First-principles data

compound; space group; system; theory; remark; result; experimental value
ordered InP0.75As0.25; P-43m, cubic; -; r²SCAN; -; computed band gap 0.78 eV; -
zinc-blende ZnS; F-43m; -2% uniaxial strain along [001]; PBEsol+U+D3(BJ)-ATM; -; static dielectric constant 8.4; unstrained ZnS (sphalerite, F-43m): static permittivity 8.3 (at 10^12 Hz)
HgF2 (mercury(II) fluoride); Pnma, orthorhombic; -; rVV10; -; computed band gap 0.78 eV; -
Ru3CuSi2; P4/mmm; -; PBEsol; -; "resistivity times mean free path, ρλ (in the basal plane) 6.067 10⁻¹⁶ Ω m²; resistivity times mean free path, ρλ (along c) 17.77 10⁻¹⁶ Ω m²; Poisson's ratio (Hill average) 0.306; longitudinal speed of sound in a polycrystal 6.517 km/s; transverse speed of sound in a polycrystal 3.447 km/s; elastic Debye temperature 495.6 K"; -
SrThF6; Fm-3m; -; PBEsol; without LO-TO splitting; highest zone-center phonon 558 cm⁻¹; -
Ca3BBiO3; P6_3/mmc, hexagonal; -; MACE-MPA-0+D3(BJ) (machine-learned potential); -; bulk modulus 55 GPa; -
LaRu2In2B; P4/mmm, tetragonal; -; HSE06; without LO-TO splitting; highest zone-center phonon 461 cm⁻¹; -
Al2SnTe; I-42d; -; EV93; -; electron effective mass 0.20 electron masses; -
HfPd2Al; P6_3/mmc, hexagonal; -; LAK; -; formation energy -0.71 eV per atom; -
SrRhO6I; P312, trigonal; -; rMGGAC; doubtful: the result may owe much to the strain of another method's geometry; computed band gap 2.75 eV; -
RbNa2AgO2; Pnnm, orthorhombic; -; PBEsol; -; elastic Debye temperature 262.6 K; -
Ti2NbRh3; P4/mmm, tetragonal; -; vdW-DF3-opt1; -; volume 14.8 Å³ per atom; -
In2SnSe; I-42d; -; r²SCAN; -; bulk modulus 40 GPa; -
SrMg2Rh; R3m, rhombohedral; -; SevenNet-l3i5 (machine-learned potential); -; lowest optical phonon at the zone centre (negative if imaginary) 78.91 cm⁻¹; -
ScInS2; R-3m, rhombohedral; biaxially strained by -1% in the (0001) plane; HSE06; -; "lattice constant a 3.717 Å; lattice constant c 22.50 Å; density 4.143 g/cm³; mean distance to the nearest neighbour 2.727 Å; shortest distance from S to its first shell of neighbours 2.585 Å; longest distance from S to its first shell of neighbours 2.585 Å"; -
Ti5AgAl4; P4/mmm, tetragonal; -; PBEsol; -; formation energy -0.34 eV per atom; -